Computed values

[CAM-B3LYP+SOC] Cd3Hg2Se5 [R3m], -1% biaxial strain in the (10-10) plane: calculated Eg = 2.7 eV
[PBEsol] NaLiCuPS4 [I-4], -0.8% biaxial strain in the (001) plane: mean atomic volume = 19 Å^3/atom